DFT results

| Crystal | Symmetry | Method | Shear modulus [GPa] | Young modulus [GPa] | lab value |
|---|---|---|---|---|---|
| InZr3N2 | No. 187 | r2SCAN | 99 | 247 | - |
| α-Li2O | - | r²SCAN+rVV10 | 77 | 179 | Young's modulus = 140 GPa (ceramic) |
| RbCdAuS2 | No. 54 | r2SCAN | 9 | 23 | - |
| Ag3ZnIn3 | R-3 | r2SCAN | 26 | 68 | - |
| BaLaAlO4 | No. 19 | r2SCAN | 56 | 143 | - |
| Hf6Os7Al16 | No. 225 | r2SCAN | 76 | 200 | - |
| CaCuBi | No. 194 | r2SCAN | 32 | 80 | - |
| ScPtP | No. 187 | r2SCAN | 41 | 112 | - |
| Dy4HgSe2 | No. 63 | r²SCAN+rVV10 | 32 | 85 | - |
| Sc2OsSn | Fm-3m | r²SCAN+rVV10 | 46.4 | 125 | - |
| NaAu4In2 | No. 139 | r2SCAN | 17 | 49 | - |
| ScNbRu2 | No. 225 | r²SCAN+rVV10 | 103 | 265 | - |
| TbInGe2O7 | No. 5 | r2SCAN | 44 | 120 | - |
| V2O5 | C2/m | r²SCAN+rVV10 | 40 | 102 | - |
| GaSiSe | R-3m | r2SCAN | 20 | 48 | - |
| ZrAuZn4 | No. 119 | r2SCAN | 30 | 82 | - |